Calculated properties

| compound | method | remark | sample-to-sample spread (σ) of the diffusion activation energy E<sub>a</sub>, q = +1, over 100–400 °C [eV] |
|---|---|---|---|
| H at an interstitial site in amorphous In-Zn oxide (In:Zn = 1:5 at. ratio) | r²SCAN + transition-state theory | a learned potential made the glass; the activation energy is too high, to judge by measurements | 0.10 |